compound; symmetry; observed; theory; remark; result
tetragonal ThAsSe; P4/nmm; -; r2SCAN; -; "imaginary part of the dielectric constant due to interband transitions at 3 eV 7.6; imaginary part of the dielectric constant due to interband transitions at 5 eV 11"
monoclinic WTaTeSe3; Pm; -; r2SCAN+rVV10; -; compression modulus 46 GPa
orthorhombic GaDy; Cmcm; -; r2SCAN; metallic, and in good metals electrons carry most of the heat; "Pugh ratio (K/G) 1.54; vl 4.11 km/s; shear wave velocity 2.42 km/s; mean sound velocity vm 2.69 km/s; Debye temperature 279 K; κph,min 0.61 W/m·K"
paraelectric K2SeO4; -; density 3.07 g/cm³ (298 K); r2SCAN; -; "E_hull 0.0 meV/atom; cohesive energy 3.78 eV atom⁻¹; mass density 3.10 g/cm³"
tetragonal SnZn2Ir4Ti; P4/mmm; -; r2SCAN; -; "elastic stiffness constant C11 345 GPa; elastic stiffness constant C12 141 GPa; elastic stiffness constant C13 222 GPa; elastic stiffness constant C33 244 GPa; elastic stiffness constant C44 118 GPa; elastic stiffness constant C66 111 GPa"
tetragonal InCo5Ti4; P4/mmm; -; r2SCAN; -; "Ti 3d contribution to N(EF) in states per eV per Ti atom 0.57; Co 3d contribution to N(EF) in states per eV per Co atom 0.22; In 5s contribution to N(EF) in states per eV per In atom 0.028; In 5p contribution to N(EF) in states per eV per In atom 0.22"
hexagonal In3Ag2NiY3; P-62m; -; r2SCAN; -; volume per atom 22.1 Å³ per atom
MgIr2Al; Fm-3m; -; r2SCAN; -; "CIELAB lightness L* 73; a* -3; colour coordinate b* -2; CIE 1976 a,b chroma 4"
huntite-type HoAl3B4O12; -; -; r2SCAN; -; compression modulus 207 GPa
rhombohedral Ba2TiO6Te; R3; -; r2SCAN; -; "Pugh ratio (K/G) 3.34; vl 3.96 km/s; shear wave velocity 1.83 km/s; mean sound velocity vm 2.07 km/s; Debye temperature 248 K; κph,min 0.69 W/m·K"
tetragonal PtRh4La2Ge3; P-4m2; -; r2SCAN; -; "absorption cross section per unit volume of a small sphere in water from 400 to 700 nm 18 μm²/μm³; absorption cross section per unit volume of a small sphere in water from 700 to 1350 nm 4.9 μm²/μm³"
Ti2TaNb; Cmcm; -; r2SCAN; -; "reflectivity (450 nm) 47 %; reflectivity (550 nm) 48 %; reflectivity (633 nm) 55 %; reflectivity (650 nm) 57 %"
monoclinic Zn4Au2Hf3; C2/m; -; r2SCAN; -; formation energy per atom -0.38 eV atom⁻¹
orthorhombic VPO4; Pnma; -; r2SCAN+U; -; "3d orbital population per V atom (occupied states) 3.1; centroid of the occupied V 3d PDOS (E_VBM = 0) -2.36 eV; 3p orbital population per P atom (occupied states) 1.0; centroid of the occupied P 3p PDOS (E_VBM = 0) -6.91 eV; 2p orbital population per O atom (occupied states) 5.0; centroid of the occupied O 2p PDOS (E_VBM = 0) -4.69 eV"
tetragonal CrMo14V; P4/mmm; -; r2SCAN; -; "unscreened intraband plasma energy 6.87 eV; lowest plasmon energy 11.17 eV; absorptance averaged over the solar spectrum in the opaque limit 34 %; luminous transmittance of a 10 nm thick film 13 %; spectral width of the indefinite-permittivity range 0.00 eV; average interband dielectric loss factor ε″ over the 800–2500 nm band 27"
orthorhombic BiBaO2Cl; Cmcm; -; r2SCAN shifted to the HSE06 gap; -; "refractive index n (λ → ∞) 1.98; ε∞ 3.91; refractive index at a wavelength of 589 nm 2.03; long-wavelength refractive-index anisotropy 0.110; optical anisotropy Δn (589 nm) 0.121; Abbe value 28"
tetragonal AuRhHf; P4/nmm; -; r2SCAN; -; "average Bader charge of Hf 1.76 e; average Bader charge of Rh -1.00 e; average Bader charge of Au -0.77 e"
Mg2Au2Al; P4/mbm; -; r2SCAN; -; volume per atom 18.6 Å³ per atom
monoclinic In2Ag4Sr3; C2/m; -; r2SCAN; -; compression modulus 42 GPa
CoIrCuGe; F-43m; -; r2SCAN; -; "absorption cross section per unit volume of a small sphere in water from 400 to 700 nm 20 μm²/μm³; absorption cross section per unit volume of a small sphere in water from 700 to 1350 nm 4.7 μm²/μm³"
monoclinic CuBi3S5; C2/m; -; r2SCAN; -; "average Bader charge of Bi 1.33 e; average Bader charge of Cu 0.57 e; average Bader charge of S -0.91 e"
monoclinic LiLaC2O6; C2/c; -; HSE06; -; "calculated smallest direct band-gap energy Eg,dir 7.00 eV; calculated fundamental gap including spin–orbit effects 6.89 eV"
Y3Rh5Ga2; P4/mbm; -; r2SCAN; -; "shear modulus 56.5 GPa; Young's modulus E 149 GPa; ν 0.32; mass density 8.58 g/cm³; bulk modulus under hydrostatic loading 135 GPa; universal anisotropy 0.10"
SrCa2GaO; P4/mmm; -; r2SCAN; -; "average Bader charge of Sr 1.29 e; average Bader charge of Ca 1.33 e; average Bader charge of Ga -2.38 e; average Bader charge of O -1.57 e"